With DFT-HSE06, we obtain for an O vacancy with added H near the interface of amorphous SiO2 on amorphous InGaZnO4 (model 2) (0.5 Å into the amorphous InGaZnO4 from interface 2) (remark: one site in one model; the defect moves or rebonds away from this site; a lower structure may be missing; the passivant doesn't stay bonded at the defect; includes a wider rearrangement of the stack; not checked against measurements) a binding energy (positive if bound) relative to interstitial H 5.0 Å into the amorphous SiO2 (Fermi level at the VBM of amorphous InGaZnO4) of 0.36 eV.